DFT results

Formula, Symmetry, Method, Result
rhombohedral Cr2 Ge1 O6 Zn1, "R3, #146", r²SCAN + spin-orbit coupling, MCA constant 0.013 MJ/m³; E_MAE 0.0041 meV per magnetic atom
Sc2CrTeO8, Cmmm, r²SCAN + spin-orbit coupling, MCA constant 0.21 MJ/m³; E_MAE 0.18 meV per magnetic atom
rhombohedral B2 Ge1 O6 V1, "R-3, #148", r²SCAN + spin-orbit coupling, MCA constant 0.035 MJ/m³; E_MAE 0.020 meV per magnetic atom
monoclinic C6H12Cl2MnN4O2, "P2_1/c, #14", r²SCAN + spin-orbit coupling, MCA constant 0.0041 MJ/m³; E_MAE 0.0072 meV per magnetic atom
hexagonal intermetallic CaMn2Al9, "P6/mmm, #191", r²SCAN + spin-orbit coupling, MCA constant 0.041 MJ/m³; E_MAE 0.026 meV per magnetic atom
hexagonal La6FeAs2 (lanthanum iron arsenide), "P-62m, #189", r²SCAN + spin-orbit coupling, MCA constant 0.023 MJ/m³; E_MAE 0.035 meV per magnetic atom
Tl2RuBrCl5, Fmm2, r²SCAN + spin-orbit coupling, MCA constant 0.50 MJ/m³; E_MAE 0.72 meV per magnetic atom
orthorhombic intermetallic Hf4Mn3Cu, "Pmmm, #47", r²SCAN + spin-orbit coupling, MCA constant 5.18 MJ/m³; E_MAE 1.5 meV per magnetic atom; magnetic anisotropy field HK 26 T; hardness parameter κ 5.08; upper bound on (BH)_max 50 kJ/m³